At the r²SCAN level, Ti2Pd3 on Si(110) shows an interfacial energy of 0.02 J/m².

According to r²SCAN, NiB on AlGaAs2(001) has an interfacial energy of 0.98 J/m².